DFT results

1. gaseous Ge(hmds)(OH), name: (bis(trimethylsilyl)amido)(hydroxo)germanium: ωB97X-D3(BJ) q_Hirshfeld(Ge) 0.34 e, q_Hirsh(N(SiMe₃)₂) -0.18 e, Hirshfeld charge on the hydroxyl group -0.16 e